Computed values

Crystal, Space group, Case, Theory, Result
intermetallic BaHgPb, No. 12, "substitutional strontium impurity at the barium site, x_Sr = 12.5%", GGA-PBEsol, electronic DOS in a window of about ±0.4 eV centered on the Fermi energy 0.347 states/eV per atom
CSi3, No. 156, "neutral silicon vacancy (next to 3 C), supercell of 36 atoms", GFN1-xTB (tight binding), electronic DOS in a window of about ±0.4 eV centered on the Fermi energy 0.256 states/eV per atom
hafnium titanium molybdenum silicide (HfTiMo2Si4), No. 12, "(1 0 0) facet, film thickness 18.8 Å", GGA-PBEsol, electron work function 4.02 eV
TaNbAl6, C2/m, "(010) surface, 5.7 Å film", SevenNet-0 (machine-learned potential), surface energy per unit area 1.51 J m⁻²
Ti2NBr, No. 187, "(11-20) facet, film thickness 9.3 Å", RPBE, electronic DOS in a window of about ±0.2 eV centered on the Fermi energy 0.801 states/eV per atom
Ti2CN, No. 166, "(11-20) facet, film thickness 4.5 Å", GGA-PBEsol, surface energy per unit area 3.62 J m⁻²
calcium fluoride, No. 225, "(1 1 1) facet, film thickness 6.2 Å", r²SCAN, CBM depth below vacuum 0.94 eV
InAl2Sb3, P3m1, "(11-20) surface, 4.4 Å film", LDA, mean nearest-neighbor separation 2.623 Å; height difference between the highest and lowest nuclei in the film 3.023 Å; minimum distance between any two atoms 2.591 Å